When Ca4Zr3V8WO32 (Cm) is calculated with DFT-r2SCAN, the site magnetic moment (max.) is 0.71 μ_B, the μ_0M_s is 0.00 T and the energy of the lowest non-ferromagnetic order relative to the ferromagnetic state is -3 meV per magnetic atom.